DFT results

formula  symmetry  theory  result
rhombohedral Ba2F3Cl  R3m  DFT-PBEsol  VRH shear modulus G 13.60 GPa; Young's modulus E in the Hill approximation 36.38 GPa; elastic tensor component C11 69.12 GPa; elastic tensor component C12 29.49 GPa; elastic tensor component C13 22.19 GPa
tetragonal La2Ti2O5Te  P4/mmm  MACE-MPA-0 (machine-learned potential)  enthalpy of formation -2.7 eV per atom